Relaxed structures from a DFT study of interstitial Pt in Al2O3 (R-3c)

They can include metastable forms and reference structures, such as a clean host or a free molecule. Learned potentials proposed many of the starting structures, and made any amorphous part.

A periodic cell (Al76O114Pt, charge -2), relaxed in HSE06:
191
Lattice="4.7596 10.9917 -4.3321 7.1393 -9.6178 -4.3321 -11.8989 -1.374 -4.3321" pbc="T T T"
Al -0.085 0.024 -10.831
O 0.562 2.043 -10.826
Al 0.009 -2.779 -10.612
Al -2.482 1.357 -10.567
Al 2.317 1.421 -10.605
O -3.099 -5.367 -9.762
O -0.921 -4.132 -9.753
O -3.118 -2.86 -9.759
O 6.2 -0.001 -9.755
O 4.02 1.269 -9.75
O -0.902 4.115 -9.754
O 1.656 -2.877 -9.742
O -0.738 -1.334 -9.708
O 4.02 -1.266 -9.747
O -3.376 -0.036 -9.728
O 1.431 -0.014 -9.699
O -3.143 2.867 -9.719
O -3.107 5.372 -9.746
O -0.998 1.103 -9.516
O 1.947 3 -9.534
Al 0.113 2.653 -9.14
Al -4.739 -5.498 -8.918
Al 0.007 -5.497 -8.912
Al -2.404 -1.39 -8.894
Al 2.369 -1.378 -8.913
Al 7.114 -1.381 -8.911
Al -4.77 2.745 -8.887
Al 4.746 2.764 -8.911
Al -2.368 6.851 -8.9
Pt -4.475 -10.242 -8.581
Al -2.376 -4.131 -8.428
Al 2.388 -4.126 -8.437
Al -4.768 -0.007 -8.427
Al 4.745 0.006 -8.44
Al 9.484 -0.026 -8.431
Al -2.348 4.085 -8.404
Al -4.751 8.278 -8.449
Al -0.046 -0.016 -8.316
Al 2.403 4.173 -8.31
Al -4.821 -8.121 -7.964
O -1.674 -8.336 -7.589
O 0.749 -6.751 -7.598
O -6.207 -5.498 -7.57
O -1.432 -5.485 -7.582
O 3.3 -5.485 -7.586
O -4.028 -4.197 -7.59
O 0.738 -4.227 -7.588
O 5.493 -4.217 -7.584
O -1.664 -2.657 -7.581
O -6.391 -2.65 -7.601
O 3.106 -2.639 -7.59
O 7.856 -2.642 -7.588
O -3.85 -1.381 -7.581
O 0.919 -1.388 -7.568
O 5.662 -1.382 -7.594
O 10.424 -1.395 -7.596
O -6.396 -0.124 -7.589
O 3.106 -0.115 -7.59
O 7.826 -0.141 -7.592
O -4.036 1.48 -7.58
O 0.742 1.496 -7.621
O 5.479 1.48 -7.592
O -6.209 2.741 -7.585
O 7.992 2.746 -7.576
O -4.025 4.009 -7.574
O 0.738 4.047 -7.551
O 5.498 4.02 -7.572
O -6.413 5.538 -7.573
O -1.647 5.608 -7.594
O 3.131 5.639 -7.554
O -3.827 6.868 -7.592
O 0.925 6.883 -7.576
O -6.382 7.973 -7.579
O -1.643 8.133 -7.571
O -3.998 9.734 -7.583
O -6.57 -8.318 -7.534
O -3.958 -6.627 -7.545
O -1.68 -0.165 -7.506
O 10.06 1.423 -7.5
O -1.475 2.752 -7.544
O 3.352 2.775 -7.518
Al 4.756 -2.757 -6.751
Al -7.123 1.365 -6.757
Al 2.39 1.383 -6.754
Al -4.756 5.497 -6.755
Al 2.394 -6.863 -6.74
Al -7.188 -6.835 -6.702
Al -0.01 -2.755 -6.747
Al -4.757 -2.742 -6.741
Al 9.508 -2.74 -6.745
Al -2.388 1.38 -6.729
Al 7.109 1.352 -6.749
Al -0.001 5.506 -6.741
Al 4.777 5.501 -6.73
Al -2.395 9.63 -6.742
Al -2.3 -6.837 -6.645
Al 2.366 -9.616 -6.258
Al 0.044 -5.466 -6.268
Al 4.789 -5.512 -6.264
Al -7.127 -1.4 -6.275
Al 2.388 -1.387 -6.272
Al 7.13 -1.382 -6.271
Al -9.486 2.788 -6.316
Al -4.753 2.751 -6.252
Al -0.012 2.776 -6.333
Al 4.762 2.751 -6.253
Al -2.387 6.878 -6.269
Al 7.132 6.854 -6.256
Al -4.728 -5.464 -6.24
Al -2.392 -1.372 -6.243
Al 2.386 6.874 -6.249
O -9.998 -1.599 -5.617
O -10.317 1.417 -5.615
O -0.715 -1.511 -5.453
O 1.657 0.103 -5.457
O 3.81 9.557 -5.471
O 3.993 -9.765 -5.417
O 1.643 -8.128 -5.423
O -0.812 -6.792 -5.406
O 3.803 -6.848 -5.412
O 1.67 -5.589 -5.424
O 6.42 -5.626 -5.366
O -3.081 -5.547 -5.394
O -5.469 -4.009 -5.406
O -0.718 -4 -5.419
O 4.05 -4.021 -5.424
O -7.971 -2.807 -5.446
O 1.474 -2.762 -5.429
O 6.225 -2.757 -5.423
O -3.301 -2.733 -5.407
O -5.482 -1.485 -5.42
O 4.038 -1.505 -5.434
O -7.81 0.119 -5.447
O -3.125 0.118 -5.418
O 6.385 0.092 -5.433
O -5.668 1.38 -5.416
O -0.916 1.378 -5.446
O 3.842 1.36 -5.434
O -7.843 2.644 -5.435
O -3.117 2.635 -5.412
O 1.646 2.627 -5.445
O 6.392 2.632 -5.404
O -5.48 4.232 -5.413
O 4.032 4.246 -5.417
O -0.73 4.258 -5.436
O -3.296 5.498 -5.424
O 1.466 5.509 -5.418
O 6.216 5.485 -5.415
O -0.738 6.762 -5.424
O 4.038 6.754 -5.414
O 1.625 8.34 -5.422
O 6.424 8.314 -5.441
Al 0.003 -0.006 -4.654
Al -9.477 0.058 -4.725
Al 4.745 -8.238 -4.614
Al -2.372 -4.094 -4.567
Al 2.399 -4.125 -4.582
Al -4.755 0.008 -4.574
Al 4.757 -0.011 -4.592
Al -2.371 4.125 -4.586
Al 2.363 4.108 -4.596
Al 4.78 8.229 -4.578
Al 2.369 -6.866 -4.093
Al 0.004 -2.763 -4.113
Al 4.789 -2.763 -4.11
Al -4.767 -2.746 -4.091
Al -7.137 1.387 -4.094
Al -2.352 1.385 -4.075
Al 2.389 1.369 -4.113
Al -0.003 5.486 -4.104
Al 4.753 5.478 -4.097
O -1.474 -0.112 -3.393
O 0.924 -4.123 -3.258
O -1.654 -2.868 -3.264
O 3.137 -2.887 -3.281
O -4.049 -1.264 -3.254
O 0.748 -1.298 -3.314
O -6.214 0.014 -3.253
O 3.347 -0.023 -3.319
O 0.731 1.23 -3.309
O -1.646 2.932 -3.323
O 3.161 2.863 -3.327
O 0.921 4.132 -3.29
O 3.107 5.392 -3.259
O 3.084 -5.373 -3.242
O -4.013 1.263 -3.24
Al 2.43 -1.426 -2.475
Al -2.403 -1.389 -2.423
Al 0.02 2.737 -2.339
Al -0.036 -0.059 -2.103
O -1.092 1.446 -1.549
